{"compound": "NbZnAl", "space_group": "Imma", "system": "(110) slab, top layer Nb, then ZnAl", "method": "DFT-r2SCAN", "work function [eV]": 3.5}
{"compound": "C14 ErMg₂", "system": "(101̄1) slab, top layer Er, then ErMg", "method": "DFT-r2SCAN", "work function [eV]": 3.3}
{"compound": "Ta₃Sn", "space_group": "Pm3̄n", "system": "(100) slab, top layer half a layer of Ta, then Ta₂Sn", "method": "DFT-r2SCAN", "work function [eV]": 4.0}
{"compound": "β-zirconium monosilicide", "system": "(001) slab, top layer ZrSi, then ZrSi", "method": "DFT-r2SCAN", "work function [eV]": 3.5}
{"compound": "Fe₃Co", "space_group": "Immm", "system": "(011) slab, top layer half a layer of Fe, then Fe and Co", "method": "DFT-r2SCAN", "work function [eV]": 4.0}
{"compound": "Ag₆SbF₁₂", "space_group": "R3̄", "system": "(0001) slab, top layer 3 F, then 3 F and 3 Ag", "method": "DFT-r2SCAN", "work function [eV]": 6.2}
{"compound": "Ti₈C₅", "space_group": "R3̄m", "system": "(101̄1) slab, top layer 2 C, then 4 Ti", "method": "DFT-r2SCAN", "work function [eV]": 5.4}
{"compound": "HgIn₂Te₂", "space_group": "P2₁/m", "system": "(100) slab, top layer Te, then In, Te and HgIn", "method": "r²SCAN+rVV10", "work function [eV]": 4.4}
{"compound": "TiSb₂ (titanium diantimonide)", "space_group": "I4/mcm", "system": "(110) slab, top layer 2 Sb, then Sb", "method": "DFT-r2SCAN", "work function [eV]": 4.9}
{"compound": "HfRuP", "space_group": "P-62m", "system": "(10-10) surface, ending in HfRuP over Ru", "method": "DFT-r2SCAN", "work function [eV]": 4.3}
{"compound": "Y₂Pt₂In", "space_group": "P4/mbm", "system": "(110) slab, top layer 2 In, then Y", "method": "DFT-r2SCAN", "work function [eV]": 4.2}
{"compound": "Hf3Zn3N", "space_group": "Fd-3m", "system": "(111) surface, ending in 3 Zn (out of Zn3N) over Zn", "method": "DFT-r2SCAN", "work function [eV]": 4.3}
{"compound": "Y10Ga3Sb3", "space_group": "P-62m", "system": "(10-11) surface, ending in Y over Y and Ga", "method": "DFT-r2SCAN", "work function [eV]": 3.0}
{"compound": "LaNiRhSbP", "space_group": "P4/nmm", "system": "(001) surface, ending in half a plane of La over Rh", "method": "DFT-r2SCAN", "work function [eV]": 2.0}
{"compound": "Sc2Mo3Ge4", "space_group": "Pnma", "system": "(100) surface, ending in 2 Sc over Ge", "method": "DFT-r2SCAN", "work function [eV]": 3.7}
{"compound": "half-Heusler LiAlSi", "system": "(311) slab, top layer half a layer of Si, then Li", "method": "DFT-r2SCAN", "work function [eV]": 3.9}